1. H-terminated Si(111) (one H per surface Si atom), etch step (*Si)3Si• + CH2F2(g) → (*Si)3SiF + CH2F(g) (the dangling bond taking F from CH2F2), A_cell = 1.15 nm²: r2SCAN+rVV10 Si-F distance at the transition state (a bond that the reaction forms) 2.02 Å, fluorine–carbon separation in the transition state for the bond that breaks 1.70 Å, lower bound on the imaginary frequency of the transition state 718 cm⁻¹